Formula, Space group, Case, Functional, Remark, Result
monoclinic As2Se3, P2_1/c, Zn(i), HSE06, a further charge may be stable; a lower state may be missing; this method missed its lab check, highest stable charge 2 e; lowest stable charge 0.00 e
"indium gallium oxide (amorphous, 1 In per 5 Ga)", -, "O atom (of a hydroxyl; neighbours Ga at 1.98 Å (which has 5 O), Ga at 2.24 Å (5 O), In at 2.27 Å (6 O); H at 0.973 Å; 0.97 Å from the defect) at interstitial H (charge -1; as a hydroxyl; nearest metals Ga at 2.5 Å, In at 2.5 Å, Ga at 2.5 Å, Ga at 2.8 Å and In at 2.9 Å)", r2SCAN ΔSCF, "a learned potential made the glass; metals trap two of the electrons, and in HSE06 such forms are almost never as stable as charge +1; without the cell's charged background, about 0.2 eV higher per unit of positive charge", core-level O 1s binding-energy shift (relative to its element's mean in the defect-free film) 1.32 eV